We ran DFT-HSE06 on a nitrogen atom occupying an oxygen lattice site in rutile tin dioxide (P4_2/mnm) (remark: further charges may be stable) and found that its emission width at 300 K (hole capture at charge -1) is 0.64 eV.
We ran r2SCAN with HSE06 band edges on N on O's site in Ca4Nb2O9 (P21/c) (site 4e at 0.48 0.21 0.22) (remark: further charges may be stable) and found that its emission width at 300 K (electron capture at charge 0) is 0.73 eV.
When interstitial F in CaSnF6 (Fm-3m) is calculated with r2SCAN with HSE06 band edges, the emission width at 300 K (electron capture at charge 0) is 1.02 eV.
We ran r2SCAN with HSE06 band edges on a strontium vacancy in Sr3SbBO3 (P6_3/mmc) (crystallographic site 2b, atomic coordinates (0, 0, 0.25)) (remark: further charges may be stable) and found that its emission width at 300 K (electron capture at charge -1) is 0.37 eV.
When an antimony atom occupying a tellurium lattice site in KNaTe (Pnma) is calculated with r2SCAN+rVV10 with HSE06 band edges, the emission width at 300 K (hole capture at charge -1) is 0.35 eV.
We ran r2SCAN with HSE06 band edges on Li vacancy in K2LiGaF6 (Fm-3m) (remark: further charges may be stable) and found that its emission width at 300 K (electron capture at charge 0) is 0.99 eV.
When an arsenic-on-indium antisite in InGa7As8 (F-43m) is calculated with r2SCAN with HSE06 band edges (remark: further charges may be stable), the emission width at 300 K (electron capture at charge +2) is 0.23 eV.
We ran r2SCAN with HSE06 band edges on interstitial Cu in B-Ta2O5 (C2/c) (remark: further charges may be stable) and found that its emission width at 300 K (hole capture at charge +1) is 0.61 eV.
When a sulfur atom occupying a fluorine lattice site in orthorhombic yttrium fluoride (4c position, (x, y, z) = (0.48, 0.25, 0.91)) is calculated with r2SCAN with HSE06 band edges (remark: further charges may be stable), the emission width at 300 K (hole capture at charge -1) is 0.68 eV.
We ran r2SCAN+rVV10 with HSE06 band edges on an oxygen vacancy in C12H16CaK2N12O16 (C2/m) (4h site at (0, 0.39, 0.5)) (remark: further charges may be stable) and found that its emission width at 300 K (electron capture at charge +1) is 1.31 eV.
We ran DFT-HSE06 on S on O's site in MoO3-II (P21/m) (site 2e at 0.6 0.25 0.18) and found that its emission width at 300 K (electron capture at charge +4) is 0.33 eV.
We ran r2SCAN with HSE06 band edges on a lithium atom occupying a strontium lattice site in Sr3GeO5 (P4/ncc) (frac. coords [0.06, 0.94, 0.25], Wyckoff symbol 8f) (remark: further charges may be stable) and found that its emission width at 300 K (electron capture at charge 0) is 0.61 eV.
When a chlorine atom occupying a sulfur lattice site in Cs2Ni3S4 (P6_3/mmc) (at (0, 0, 0.15) on a 4e lattice site) is calculated with r2SCAN+rVV10 with HSE06 band edges (remark: further charges may be stable), the emission width at 300 K (electron capture at charge +1) is 0.34 eV.
When a lithium atom occupying a zinc lattice site in ZnAl10O16 (R3m) is calculated with r2SCAN with HSE06 band edges (remark: further charges may be stable), the emission width at 300 K (electron capture at charge 0) is 0.79 eV.
When O vacancy in BaTiO3 (Amm2) (site 4e at 0.5 0.24 0.27) is calculated with DFT-HSE06 (remark: further charges may be stable; By its imaginary polar vibration the perfect crystal would distort at 0 K, and these numbers are for the undistorted form), the emission width at 300 K (hole capture at charge +1) is 0.68 eV.
When an antimony atom occupying a germanium lattice site in Cu2CdGeTe2Se2 (C2) is calculated with r2SCAN+rVV10 with HSE06 band edges, the emission width at 300 K (hole capture at charge 0) is 0.20 eV.
When Sb on In's site in InAlSb2 (I-42d) is calculated with r2SCAN+rVV10 with HSE06 band edges (remark: further charges may be stable), the emission width at 300 K (electron capture at charge +1) is 0.18 eV.
We ran r2SCAN with HSE06 band edges on an indium atom occupying a cadmium lattice site in Cu2CdSiSeS3 (Cm) and found that its emission width at 300 K (hole capture at charge 0) is 0.37 eV.
We ran r2SCAN with HSE06 band edges on an aluminum interstitial in aluminum vanadate (AlVO4) (C2/m) and found that its emission width at 300 K (hole capture at charge +2) is 0.59 eV.
When a nitrogen atom occupying a selenium lattice site in B3 magnesium selenide is calculated with r2SCAN+rVV10 with HSE06 band edges (remark: further charges may be stable), the emission width at 300 K (electron capture at charge 0) is 0.47 eV.
When interstitial Li in LiNbCl6 (R-3) is calculated with r2SCAN+rVV10 with HSE06 band edges (remark: further charges may be stable; The perfect crystal gains by a distortion that a defect or a carrier set off in another calculation, so it is probably unstable at 0 K, and these numbers are for the undistorted form), the emission width at 300 K (hole capture at charge 0) is 0.44 eV.
We ran r2SCAN with HSE06 band edges on an antimony atom occupying a tellurium lattice site in SrSnTeO6 (P312) (remark: further charges may be stable) and found that its emission width at 300 K (electron capture at charge 0) is 0.68 eV.
When a zirconium vacancy in Zr3O3N2 (Cmcm) (4c position, (x, y, z) = (0, 0.19, 0.25)) is calculated with r2SCAN with HSE06 band edges, the emission width at 300 K (electron capture at charge +1) is 0.71 eV.
We ran r2SCAN with HSE06 band edges on a manganese atom occupying a scandium lattice site in zircon-type scandium arsenate (I4_1/amd) (remark: further charges may be stable) and found that its emission width at 300 K (electron capture at charge 0) is 0.70 eV.